1. PdPt3Ge4 [Pm]: GGA-PBEsol mean separation ⟨d⟩ between platinum and its 10 closest neighbors 2.732 Å, mean separation ⟨d⟩ between palladium and its 10 closest neighbors 2.729 Å
2. ordered PtGe0.25Si0.75 [Pm]: GGA-PBE mean separation ⟨d⟩ between platinum and its 10 closest neighbors 2.718 Å
3. LuZrPt4 [C2/m]: GGA-PBE mean separation ⟨d⟩ between platinum and its 10 closest neighbors 2.917 Å